DFT results

Task: estimate the DFT (r2SCAN) result for LaTl2Sn (space group P4/mmm).
Answer: formation energy -0.49 eV/atom